First-principles data

Compound	System	Theory	Remark	Onset of the O K-edge absorption (where the cross-section reaches 0.25 Mb) [eV]	Centroid of the O K-edge absorption (over 528 to 548 eV) [eV]	Peak energy of the O K-edge absorption (1st of 2 peaks) [eV]	Peak energy of the O K-edge absorption (2nd of 2 peaks) [eV]
amorphous InGaZnO4 of low density (5.24 g/cm³)	O atom (of a hydroxyl; neighbours Zn at 1.97 Å (which has 4 O), In at 2.12 Å (4 O), In at 2.49 Å (6 O); H at 0.975 Å; 0.97 Å from the defect) at interstitial H (charge +1; as a hydroxyl; nearest metals Zn at 2.4 Å, In at 2.6 Å, In at 2.9 Å, In at 3.1 Å and Ga at 3.2 Å), 1 eV broadening, energy scale calibrated to ZnO's measured peak	r2SCAN with a full core hole	such values missed their lab check; a learned potential made the glass	533.50	539.25	536.0	541.1